DFT results

* ZrNbSi2As2 (P4mm), neutral Nb vacancy, 24-atom cell, from the pure elements: MS-B86bl (remark: doubtful: it includes the strain energy of another functional's geometry) formation energy 4.03 eV
* Mg2Cd3S4Se (R3m), (11-20) surface, 4.1 Å film: DFT-LDA electron affinity 3.64 eV
* Au6Ag5Sn, (010) film, about 9 Å thick ({11-20} on the underlying hexagonal axes), with Cu for the outermost Ag: HSE calculated band gap 0.00 eV
* ordered AlAs0.6Sb0.4(11-20) slab (R3m, #160), 8.3 Å film: r²SCAN electron affinity 4.12 eV